{"formula": "copper", "sg": "Fm-3m, cubic", "case": "Mn_Cu–Cl_Cu defect pair, 108-site supercell, pair separation 2.45 Å, lattice-site separation 2.53 Å, 4 common host neighbors", "xc": "r²SCAN", "shortest Cl-Cu distance [Å]": 2.61, "displacement of Cl off the lattice site [Å]": 0.10}